Simulation summary

When the Ca2F8Si(110) surface in #12 (outermost layer F, subsurface F and Si, from the bulk band edges) is calculated with r2SCAN, the ionization potential is 10.37 eV.